We ran PET-OMat-S (machine-learned potential) on intermetallic TiVCo$_{4}$Sn$_{2}$ (#123) (1 + 1 superlattice) and found that its volume is 13.9 Å³/atom.